First-principles data

compound  symmetry  functional  elastic anisotropy index Aᵁ
Ca3Cu2Zn2Sb4  No. 164  DFT (r2SCAN)  2.0